First-principles data

1. amorphous Ga-Zn oxide (Ga:Zn = 2:1), O atom (bonded to 3 Ga; 3.78 Å from the defect) at interstitial H (charge +1; as a hydroxyl; nearest metals Ga at 2.4 Å, Zn at 2.5 Å, Ga at 2.6 Å, Ga at 3.0 Å and Ga at 3.1 Å): r²SCAN (remark: not checked against measurements; a learned potential made the glass; without the cell's charged background, about 0.2 eV higher per unit of positive charge; with the core hole its sign may differ) initial-state O 1s binding-energy shift (relative to its element's mean in the defect-free film) -0.15 eV, initial-state O 1s binding-energy shift (relative to the same atom without the defect) 0.19 eV
2. amorphous indium-zinc oxide (2:1 In:Zn), O atom (bonded to 4 In; 3.53 Å from the defect) (the lower in shift of 2 such) at interstitial H (charge +1; as a hydroxyl; nearest metals In at 2.6 Å, In at 2.7 Å, In at 2.8 Å, In at 2.9 Å and In at 3.0 Å): r²SCAN (remark: not checked against measurements; a learned potential made the glass; without the cell's charged background, about 0.2 eV higher per unit of positive charge; with the core hole its sign may differ) initial-state O 1s binding-energy shift (relative to its element's mean in the defect-free film) -0.35 eV, initial-state O 1s binding-energy shift (relative to the same atom without the defect) -0.13 eV
3. amorphous indium-gallium oxide (1:2 In:Ga), O atom (bonded to 3 Ga; 3.14 Å from the defect) at an O vacancy holding one H (charge -1; as H on metal; the missing O was bonded to 2 In and 2 Ga; nearest metals In at 1.8 Å, Ga at 2.0 Å, In at 2.1 Å, Ga at 2.5 Å and Ga at 3.7 Å): r²SCAN (remark: not checked against measurements; a learned potential made the glass; metals trap two of the electrons, and in HSE06 such forms are almost never as stable as charge +1; without the cell's charged background, about 0.2 eV higher per unit of positive charge; with the core hole its sign may differ) initial-state O 1s binding-energy shift (relative to its element's mean in the defect-free film) 0.26 eV, initial-state O 1s binding-energy shift (relative to the same atom without the defect) 0.02 eV
4. amorphous indium-gallium oxide (1:5 In:Ga), O atom (bonded to 2 In and 1 Ga; 3.97 Å from the defect) at an O vacancy holding two H (charge 0; as two H on metals; the missing O was bonded to 3 Ga; nearest metals Ga at 2.0 Å, Ga at 2.1 Å, Ga at 2.5 Å, Ga at 3.4 Å and In at 3.5 Å): r²SCAN (remark: not checked against measurements; a learned potential made the glass; with the core hole its sign may differ) initial-state O 1s binding-energy shift (relative to its element's mean in the defect-free film) -0.65 eV, initial-state O 1s binding-energy shift (relative to the same atom without the defect) 0.00 eV
5. amorphous indium-gallium oxide (3:1 In:Ga), O atom (bonded to 3 In and 1 Ga; 3.94 Å from the defect) at interstitial H (charge +1; as a hydroxyl; nearest metals Ga at 2.5 Å, In at 2.5 Å, Ga at 2.7 Å, In at 2.7 Å and Ga at 3.0 Å): r²SCAN (remark: not checked against measurements; a learned potential made the glass; includes a lasting rearrangement of the glass; without the cell's charged background, about 0.2 eV higher per unit of positive charge; with the core hole its sign may differ) initial-state O 1s binding-energy shift (relative to its element's mean in the defect-free film) 0.31 eV, initial-state O 1s binding-energy shift (relative to the same atom without the defect) 0.09 eV
6. amorphous In-Ga-Zn oxide (In:Ga:Zn = 1:4:1), O atom (neighbours Ga at 1.86 Å (which has 4 O), In at 2.07 Å (5 O), In at 2.08 Å (6 O); 2.48 Å from the defect) at interstitial H (charge -1; as H on metal; nearest metals In at 1.7 Å, Ga at 2.6 Å, In at 2.7 Å, Ga at 2.8 Å and Zn at 2.8 Å): r²SCAN (remark: not checked against measurements; a learned potential made the glass; usually not the lowest form at this charge; without the cell's charged background, about 0.2 eV higher per unit of positive charge; with the core hole its sign may differ) initial-state O 1s binding-energy shift (relative to its element's mean in the defect-free film) -0.18 eV, initial-state O 1s binding-energy shift (relative to the same atom without the defect) -0.93 eV
7. amorphous gallium-zinc oxide (1:1 Ga:Zn), O atom (bonded to 1 Ga and 2 Zn; 2.99 Å from the defect) at interstitial H (charge -1; as a hydroxyl; nearest metals Ga at 2.3 Å, Zn at 2.4 Å, Zn at 2.6 Å, Zn at 2.7 Å and Zn at 2.9 Å): r²SCAN (remark: not checked against measurements; a learned potential made the glass; metals trap two of the electrons; without the cell's charged background, about 0.2 eV higher per unit of positive charge; with the core hole its sign may differ) initial-state O 1s binding-energy shift (relative to its element's mean in the defect-free film) -0.44 eV, initial-state O 1s binding-energy shift (relative to the same atom without the defect) -0.17 eV
8. amorphous In-Ga-Zn oxide (In:Ga:Zn = 2:3:1), O atom (bonded to 1 Ga and 2 Zn; 3.54 Å from the defect) at an O vacancy holding one H (charge +1; as H on metal; the missing O was bonded to 2 In and 1 Ga; nearest metals Ga at 1.9 Å, In at 1.9 Å, In at 2.5 Å, Ga at 2.9 Å and Zn at 3.0 Å): r²SCAN (remark: not checked against measurements; a learned potential made the glass; without the cell's charged background, about 0.2 eV higher per unit of positive charge; with the core hole its sign may differ) initial-state O 1s binding-energy shift (relative to its element's mean in the defect-free film) -0.67 eV, initial-state O 1s binding-energy shift (relative to the same atom without the defect) -0.03 eV